According to r²SCAN, Ti3Mn2Ni5Sb5 [#44] has a K0 of 126 GPa.

According to r²SCAN, TmCr6GaGe5 [#6] has a K0 of 91 GPa.

At the r²SCAN level, BaIrAl4Si2 [#123] shows a K0 of 95 GPa.

At the r²SCAN level, Cr2AlGe3 [#5] shows a K0 of 74 GPa.